crystal	space group	case	functional	result
SrPbS4	P4/nbm	-	HSE	calculated smallest direct gap 2.58 eV; calculated Eg^SOC 1.71 eV
LiY4ZnSi2	I4/mcm	-	r²SCAN	theoretical density 4.25 g/cm^3; cohesion energy 4.17 eV atom⁻¹; total DOS at the Fermi energy 0.775 per eV per atom
CuAlTeS	Cc	face: (1 1 0)	a search for surface states (r²SCAN)	calculated surface band gap 1.59 eV
ZnIn6Al2SnN10	P1	-	r²SCAN	theoretical density 6.33 g/cm^3; E_hull (compound itself excluded from the hull) 25 meV/atom
La2RuRhGe2	P-4m2	(001) surface	GGA-PBEsol	WF 2.20 eV
Pt11Ge6	P-4m2	(103) surface	GGA-PBEsol	surface energy σ 1.20 J/m2
CsC5	Cmmm	-	r²SCAN+rVV10	net spin moment 0.00 Bohr magnetons per atom
Sr2CaPtSbTe2	P6_3/mmc	-	r²SCAN, harmonic	r2SCAN frequency of the lowest optical mode at Γ (negative values denote imaginary frequencies) 25 cm^-1; highest zone-centre mode frequency from r²SCAN, neglecting LO–TO splitting 207 cm^-1; lowest wavenumber of the cell-doubling phonons calculated with r2SCAN (negative if imaginary) 14 cm^-1; most negative vibrational frequency with the r2SCAN meta-GGA (0 if all frequencies are real) 0 cm^-1; highest lattice vibrational frequency from the r2SCAN meta-GGA 207 cm^-1; r2SCAN phonon frequency averaged over all modes 105 cm^-1
CaHf2SnS6	P2_1/m	-	r²SCAN+rVV10	theoretical density 5.25 g/cm^3; E_hull (compound itself excluded from the hull) 38 meV/atom; cohesion energy 5.41 eV atom⁻¹
Al2SbAs	Pmc2_1	-	r²SCAN+rVV10	net spin moment 0.00 Bohr magnetons per atom
MnCoSi2	P2_1	-	r²SCAN	V/N 11.1 Å3/atom
TaW4C5	P6_3/mmc	-	r²SCAN	theoretical density 15.25 g/cm^3; E_hull (compound itself excluded from the hull) 99 meV/atom; cohesion energy 7.97 eV atom⁻¹; total DOS at the Fermi energy 0.21 per eV per atom